Relaxed structures from a DFT study of a 6-layer stack of WS2 in AbA BcB AbA BcB CaC BcB stacking; sites lettered from the bottom, anions in capitals

They can include metastable forms, forms that only their symmetry keeps from distorting, and reference structures, such as a clean host or a free molecule. Many lattices were held, and may come from another functional.

A free-standing sheet (12 S and 6 W atoms), relaxed in r2SCAN+rVV10:
18
Lattice="2.7482 -1.5867 0 2.7482 1.5867 0 0 0 49" pbc="T T F"
S 0 0 7.303
W 1.832 0 8.868
S 0 0 10.433
S 1.832 0 13.563
W 3.664 0 15.128
S 1.832 0 16.692
S 0 0 19.812
W 1.832 0 21.377
S 0 0 22.942
S 1.832 0 26.059
W 3.664 0 27.624
S 1.832 0 29.189
S 3.664 0 32.307
W 0 0 33.872
S 3.664 0 35.437
S 1.832 0 38.567
W 3.664 0 40.132
S 1.832 0 41.696

A free-standing sheet (12 S and 6 W atoms), relaxed in rev-vdW-DF2:
18
Lattice="2.7455 -1.5851 0 2.7455 1.5851 0 0 0 49" pbc="T T F"
S 0 0 7.397
W 1.83 0 8.975
S 0 0 10.555
S 1.83 0 13.606
W 3.661 0 15.185
S 1.83 0 16.765
S 0 0 19.816
W 1.83 0 21.395
S 0 0 22.975
S 1.83 0 26.026
W 3.661 0 27.605
S 1.83 0 29.185
S 3.661 0 32.235
W 0 0 33.815
S 3.661 0 35.394
S 1.83 0 38.445
W 3.661 0 40.025
S 1.83 0 41.603

A free-standing sheet (12 S and 6 W atoms), relaxed in optB86b-vdW:
18
Lattice="2.7439 -1.5842 0 2.7439 1.5842 0 0 0 49" pbc="T T F"
S 0 0 7.356
W 1.829 0 8.935
S 0 0 10.516
S 1.829 0 13.582
W 3.659 0 15.162
S 1.829 0 16.742
S 0 0 19.807
W 1.829 0 21.387
S 0 0 22.968
S 1.829 0 26.033
W 3.659 0 27.612
S 1.829 0 29.193
S 3.659 0 32.258
W 0 0 33.838
S 3.659 0 35.418
S 1.829 0 38.484
W 3.659 0 40.064
S 1.829 0 41.643

A free-standing sheet (12 S and 6 W atoms), relaxed in LDA:
18
Lattice="2.7114 -1.5654 0 2.7114 1.5654 0 0 0 49" pbc="T T F"
S 0 0 7.757
W 1.808 0 9.322
S 0 0 10.888
S 1.808 0 13.822
W 3.615 0 15.388
S 1.808 0 16.954
S 0 0 19.896
W 1.808 0 21.463
S 0 0 23.029
S 1.808 0 25.973
W 3.615 0 27.538
S 1.808 0 29.105
S 3.615 0 32.045
W 0 0 33.611
S 3.615 0 35.177
S 1.808 0 38.111
W 3.615 0 39.678
S 1.808 0 41.242
